Simulation summary

According to PBEsol ΔSCF on r2SCAN+rVV10 geometries, a Ru atom (in C8H10O2Ru; bonded to 6 C, and to 3 Ta of the surface) of the adsorbed product of the step Ru(dmbd)(CO)3 → Ru(dmbd)(CO)2* + CO* (dmbd = 2,3-dimethylbutadiene) on pristine Ta(110) (surface concentration Γ = 0.81 nm⁻²) (remark: not checked against measurements; the product may have lower forms; less sure for a transition metal in a compound) has a core-level Ru 3d5/2 binding-energy shift (relative to Ru bonded to 7 C in gaseous Ru(dmbd)(CO)3, after adding the adsorbate-free surface's work function) of -2.35 eV.